Simulation summary

HSE gives a defect pair of a C atom occupying an O lattice site and a C atom occupying an O lattice site in beta-gallium oxide (charge +1, spin 1/2, on the O site with 3 Ga at a mean 1.91 Å and the O site with 3 Ga at a mean 1.91 Å, about Ci symmetry, nucleus: O with 4 Ga at 1.90 to 2.11 Å, 3.18 Å from the atom with the most spin, mean of 2 alike) an isotropic hyperfine parameter a for ¹⁷O of -10.5 MHz, an anisotropic ¹⁷O hyperfine coupling constant b (A∥ = a + 2b) of -2.32 MHz, a ¹⁷O NQCC of -2.60 MHz, an asymmetry of the EFG tensor of 0.53, a Voronoi spin population of the atom of 0.015 electrons and a PAW-sphere s spin population of the atom of 0.001 electrons.
DD-PBE0 on HSE06 geometries gives a defect pair of a Zn atom occupying an Al lattice site and an O vacancy in alpha-alumina (R3̄c, #167) (charge 0, spin 1/2, about C1 symmetry, nucleus: O with 4 Al at 1.87 to 1.98 Å, 3.9 Å from the atom with the most spin) an isotropic hyperfine parameter a for ¹⁷O of -23.4 MHz, an anisotropic ¹⁷O hyperfine coupling constant b (A∥ = a + 2b) of -4.62 MHz, a ¹⁷O NQCC of 2.62 MHz and a Voronoi spin population of the atom of 0.038 electrons.
r²SCAN molecular dynamics gives the recoil ejection of GeF from the surface of initially bare Ge(100), with buckled dimers (p(2×2)), then modified (added F: 6.3 per nm²) (kick along the outward normal to the group GeF as a whole, which has 3 Ge-Ge bonds to the surface and whose Ge lies 1.64 Å below the highest atom, 1.28 nm² cell at 0 K, one trajectory after a recoil of 6.209 eV) a potential energy change at 15.37 fs of 0.82 eV, a potential energy change at 31.95 fs of 2.29 eV, a potential energy change at 50.79 fs of 3.10 eV, a potential energy change at 73.67 fs of 3.27 eV, a potential energy change at 96.55 fs of 3.33 eV and a potential energy change at 122.71 fs of 3.66 eV.
HSE gives C on Si's site near the interface of SiO2 on 4H-SiC(1-100) (1.3 Å into the 4H-SiC from interface 2, at a site bonded to 3 C + 1 O) (remark: one site in one model; its rebonding leaves an atom further out short of a bond) a net spin moment of the cell at charge +2 of 0.00 μB, a closest-neighbor bond length of the C atom, to O, charge state +2 of 1.333 angstrom and an intrinsic atomic orbital (IAO) partial charge of C in charge state +2 of 0.41 e.
HSE predicts that a Ni atom occupying a Cd lattice site in zincblende cadmium telluride (F4̄3m, #216) (remark: this method missed its lab check on levels) has a zero-phonon energy for hole capture at a centre of charge -1 of 1.04 eV, a relaxation energy for hole capture in charge state -1 of 0.17 eV, an avg. phonon energy (h⁺ capture at q = -1) of 14 meV, a lower bound on the Huang–Rhys factor S for hole capture in charge state -1 of 12.5, a crossing-point barrier for nonradiative multiphonon hole capture by the center in charge state -1 of 1.12 eV and a PL band maximum ħω_max for radiative capture of a VBM hole in charge state -1 of 0.87 eV.
HSE predicts that an Ag interstitial defect in cubic zinc telluride (μi = μi(pure element) for every species) (remark: a lower state may be missing; the guest may have taken a host atom's site; not checked against measurements) has an E_form at the VBM (q = -1) of 4.32 eV.
HSE gives a Pd atom occupying a Si lattice site in β-silicon nitride (charge -2, spin 1, about Cs symmetry, nucleus: N with 3 Si at 1.74 to 1.76 Å, 3.0 Å from the atom with the most spin) a ¹⁴N HFC principal value Aii (lowest in magnitude) of 1.55 MHz, a principal component of A(¹⁴N) with the second-largest magnitude of 1.64 MHz, a largest-magnitude principal component of the nitrogen-14 hyperfine interaction of 4.21 MHz and a part of the ¹⁴N hyperfine constant a_iso due to core-electron spin polarization of -0.72 MHz.
r²SCAN predicts that a Ga atom (bonded to 4 O at 1.82 to 1.88 Å) (the lower in coupling of 2 such) in amorphous Ga-Zn-O with Ga:Zn = 1:1 (non-defective cell, melt-quench realization 3) (remark: such values missed their lab check; a learned potential made the glass; the sign means little, as η is near 1) has a ⁷¹Ga quadrupole coupling C_Q (eQV_zz/h) of -12.2 MHz and an asymmetry ηQ of the quadrupole coupling tensor of 0.94.
ωB97M-V/SMD//B3LYP-D4 predicts that TS2 for Si–N bond cleavage in SiF₃-NHCH₃ (SiCN cluster model) by aqueous OH⁻ (3 further explicit waters, etchant at 1 mol/L, associative path; at this point: 2 H transfers) has a WBI(Si–N_leaving) of 0.83, an IAO partial charge of the central Si of 1.96 e and an intrinsic atomic orbital (IAO) charge of the departing nitrogen of -0.88 e.
PBEsol (partly with r²SCAN force constants) + T-matrix and Boltzmann transport predicts that W on Ge's site in rutile GeO2 (P42/mnm) (charge +1, 1 unpaired electron, no free-carrier scattering, averaged over directions) (remark: the same calculation in r2SCAN missed its lab check on dopants that give free carriers; the defect's scattering is probably a little low; leaves out scattering by the defect's spin or reorientation) has a lattice thermal conductivity at 300 K for a defect concentration of 1 × 10¹⁷ cm⁻³ of 44.9 W/(m K), a κL at 300 K with 1 × 10¹⁸ defects/cm³ of 44.7 W/(m K), a lattice thermal conductivity at 300 K for a defect concentration of 1 × 10¹⁹ cm⁻³ of 43.1 W/(m K), a lattice contribution to the thermal conductivity at 300 K with 1 × 10²⁰ defects per cm³ of 34.4 W/(m K) and a lattice thermal conductivity at 300 K for a defect concentration of 1 × 10²¹ cm⁻³ of 17.6 W/(m K).
DD-PBE0 on HSE06 geometries gives a defect pair of a S atom occupying an O lattice site and a W atom occupying a Hf lattice site in monoclinic hafnium oxide (P2₁/c, #14) (charge +1, spin 1/2, on the O site with 4 Hf at a mean 2.20 Å, about C1 symmetry, nucleus: Hf with 7 O at 2.03 to 2.24 Å, 3.23 Å from the atom with the most spin) (remark: hardly checked against measurements for such a metal; the isotropic part lacks core polarization) an isotropic hyperfine coupling constant of ¹⁷⁷Hf of 10.0 MHz and a ¹⁷⁷Hf dipolar HFC A_dip (A∥ = A_iso + 2A_dip) of 0.51 MHz.
r²SCAN predicts that Mn solute at the fcc Ir Σ3 (111)[11̄0] STGB (coherent twin) (Ir-site substitution, solute areal density 5.21 nm⁻²) has a shortest Mn-Ir contact of 2.70 angstrom, a manganese solute charge by Bader partitioning of 0.98 e, a segregation-induced normal expansion of the grain boundary, relative to the undecorated boundary of -0.03 angstrom and a m_Mn, magnetic moment of the Mn solute of 3.36 μB.
rev-vdW-DF2 gives CH3 adsorbed on Al-terminated Al3Ti(110) precovered with 8.6 CH3 per nm² (1.4 nm² cell) (remark: the surface itself rearranges; the layer rearranges into a lower form than its reference; an adsorbed state may be short-lived; the layer has a lower arrangement that the search missed; the layer is metastable) a shortest C-Al distance (adsorbate C, surface Al) of 2.03 angstrom and an intra-adsorbate C–H bond length of 1.10 angstrom.
PBE0-D3(BJ) on r²SCAN+rVV10 geometries predicts that one N2 molecule in Y₂O₃ with an amorphous structure (most stable site in a single supercell, center 1.73 Å from the nearest unperturbed host atom, shortest guest–host distance d(N–O) = 2.33 Å) (remark: not checked against measurements; a learned potential made the glass; bonds of the glass change) has a solution energy (relative to the free gas, negative if bound) of 0.82 eV.
r²SCAN predicts that an O atom (bonded to 4 In; 2.83 Å from the defect) at an O vacancy (charge +2; the missing O was bonded to 2 In and 2 Zn; nearest metals Zn at 2.1 Å, In at 2.3 Å, Zn at 2.5 Å, In at 3.0 Å and In at 3.6 Å) in amorphous In-Zn-O with In:Zn = 1:1 (remark: not checked against measurements; a learned potential made the glass; includes a lasting rearrangement of the glass; without the cell's charged background, about 0.2 eV higher per unit of positive charge; with the core hole its sign may differ) has an initial-state chemical shift of the O 1s binding energy from its mean in the defect-free film of 0.09 eV and a change in the atom's initial-state O 1s binding energy on introducing the defect of 0.27 eV.
HSE06 on r²SCAN geometries predicts that an O atom (of a hydroxyl; neighbours Zn at 2.00 Å (which has 4 O), Zn at 2.03 Å (4 O), Zn at 2.13 Å (4 O); H at 0.970 Å; 0.97 Å from the defect) at interstitial H (charge -1; as a hydroxyl; nearest metals Zn at 2.3 Å, In at 2.4 Å, Zn at 2.5 Å, Zn at 2.6 Å and In at 3.1 Å) in amorphous In-Zn-O with In:Zn = 1:2 (remark: such values missed their lab check; a learned potential made the glass; it may ionize in a larger cell; metals trap two of the electrons, and in HSE06 such forms are almost never as stable as charge +1; includes a lasting rearrangement of the glass) has a ¹⁷O quadrupole coupling constant (C_Q) of -6.28 MHz and an asymmetry ηQ of the quadrupole coupling tensor of 0.35.
one-shot HSE06 on r²SCAN+rVV10 orbitals and geometries predicts that a free-standing (0001) film of 6 cation layers cut from hexagonal (P-3m1) La2O3 (indexed on a 3.9 × 3.9 × 6.1 Å cell, 2×2 cell, bare, doped with 1 Hf for La and 1 N for O per 53 Å² cell, dopants in the middle layers) (remark: not checked against measurements) has a solution energy (taking up monoclinic HfO2 and NH3 and giving off hexagonal La2O3 and H2O) of 3.500 eV per Hf.
DD-r²SCAN gives a defect pair of substitutional Sb and substitutional Zn in diamond cubic silicon (total spin moment of 1 μB in the 0 charge state and 0 μB in the -1 charge state) (remark: the carrier changes its orbital on the way; such barriers missed their lab check, and real ones can be far lower) an electron capture barrier from Marcus theory (initial charge state 0) of 1.52 eV and an Eb (Marcus), hole capture, q = -1 of 0.11 eV.
HSE06 on r²SCAN+rVV10 geometries predicts that wurtzite GaN with Be on 8.33% of the cation sites and Ti on 8.33% of the cation sites (stress-free, one quasi-random Ga40Be4Ti4N48 cell, uniform polarization reversal through the layered hexagonal structure) has a calculated bandgap (at the transition state) of 2.80 eV.
r²SCAN gives a defect pair of a Hf atom occupying a Zr lattice site and a Ta atom occupying a Zr lattice site in m-zirconia (net charge +1 e) (remark: such values missed their lab check) an O 1s initial-state CLS (binding-energy scale, perfect-crystal reference) of one atom at a distance of 3.0 Å from the defect centre of 0.50 eV, an initial-state O 1s ΔBE referenced to the defect-free host (1 atom, distance to defect center 3.1 Å, algebraic minimum over 2 nonequivalent sites at that distance) of 0.12 eV, an initial-state O 1s core-level binding energy shift relative to the pristine crystal for an atom 3.1 Å from the defect center (higher value of 2 inequivalent site types at that distance) of 0.36 eV, an O 1s initial-state CLS (binding-energy scale, perfect-crystal reference) of one atom at a distance of 3.2 Å from the defect centre of 0.14 eV, an O 1s initial-state CLS (binding-energy scale, perfect-crystal reference) of one atom at a distance of 3.7 Å from the defect centre of 0.43 eV and an O 1s initial-state CLS (binding-energy scale, perfect-crystal reference) of one atom at a distance of 3.9 Å from the defect centre of 0.14 eV.
r²SCAN ΔSCF on r²SCAN+rVV10 geometries predicts that a C atom (bonded to 2 H, C and Si) of intact adsorbed (3-aminopropyl)triethoxysilane on dried amorphous SiO2, with strained, exposed Si and 1.4 free OH per nm² (coverage 0.69 per nm²) (remark: not checked against measurements; one small patch, and a learned potential made the glass; the surface is metastable, as it has a lower form) has a core-level C 1s binding-energy shift (relative to C bonded to 2 H, C and Si in gaseous APTES) of 0.73 eV, an initial-state part of the C 1s shift (relative to C bonded to 2 H, C and Si in gaseous APTES) of 1.44 eV and a final-state (screening) part of the C 1s shift (relative to C bonded to 2 H, C and Si in gaseous APTES) of -0.71 eV.
r²SCAN gives O at a vacancy trap on the Ta sublattice of tantalum hemicarbide (P3̄m1, #164) (O in V_Ta (5 Ta, 1 C nearby), displaced host C, solution energy with vacancy formation, μ_O from O₂(g), μ_Ta = elemental Ta) (remark: not checked against measurements) a dissolution energy neglecting zero-point vibrations of 1.68 eV and a solution energy E_sol including zero-point energy of 1.72 eV.
r²SCAN gives interstitial F in amorphous In-Ga-Zn oxide (In:Ga:Zn = 1:2:1) (at a site where it rests at charge -1 as a fluoride ion, with F bonded to Ga at 1.87 Å, In at 2.18 Å, Fermi level at the conduction band minimum, against ½F2) (remark: a learned potential made the glass; not checked against measurements; one site in one model; may include the glass's own relaxation; includes a lasting rearrangement of the glass) an E^f (q = -1) of -4.02 eV.
r²SCAN predicts that a Ga atom (with a share of the trapped electrons; neighbours O at 1.88, 1.97 and 1.99 Å; nearest metal Ga at 2.63 Å; 1.53 Å from the defect) at an O vacancy (charge 0; the missing O was bonded to 3 Ga; nearest metals Ga at 1.5 Å, Ga at 1.7 Å, Ga at 1.9 Å, Ga at 3.6 Å and Ga at 3.6 Å) in amorphous In-Ga-O with In:Ga = 1:5 (remark: not checked against measurements; a learned potential made the glass; with the core hole its sign may differ) has an initial-state chemical shift of the Ga 1s binding energy from its mean in the defect-free film of 0.15 eV and a change in the atom's initial-state Ga 1s binding energy on introducing the defect of -0.17 eV.